| formula | symmetry | system | theory | remark | ionization potential [eV] |
|---|---|---|---|---|---|
| hafnium disulfide | R$\bar{3}$m, no. 166 | two-dimensional structure, N = 3 layers | MGGAC | - | 7.11 |
| Cs$_4$RuO$_4$(001) slab | I4/m, no. 87 | 5.9 Å thick | BEEF-vdW | not the ground state | 1.95 |
| BeCdSe$_2$(010) slab | Pna2$_1$, no. 33 | 11.9 Å thick | GGA-PBEsol | - | 5.91 |
| AlB$_3$N$_2$P$_2$ | Cm, no. 8 | two-dimensional structure, 1-layer slab | rSCAN | doubtful | 5.57 |
| RbInP(010) slab | C2/m, no. 12 | 6.2 Å thick | GGA-PBEsol | - | 2.89 |
| SrV$_3$O$_8$(100) slab | C2/m, no. 12 | 8.6 Å thick | r²SCAN | - | 5.73 |
| CaFeO2Cl | C2/m | (100) surface, 14.1 Å film | HSE | not the ground state | 6.93 |
| ordered Mg$_{0.2}$Cd$_{0.8}$S(100) slab | I$\bar{4}$m2, no. 119 | 8.2 Å thick | GGA-PBEsol | - | 6.07 |
| Rb$_2$Hg$_2$SnI$_4$(101) slab | I4/mmm, no. 139 | 12.5 Å thick | rMS-RPBEl | - | 4.42 |
| Lu$_4$Hf$_3$O$_{12}$(100) slab | P$\bar{1}$, no. 2 | 12.0 Å thick | r²SCAN | - | 5.81 |
| BaBi$_2$O$_4$ | C2/m, no. 12 | two-dimensional structure, 1-layer slab | HISS+SOC | - | 5.96 |
| zirconium tetrafluoride | Ccce, no. 68 | two-dimensional structure, 1-layer slab | LDA | - | 10.18 |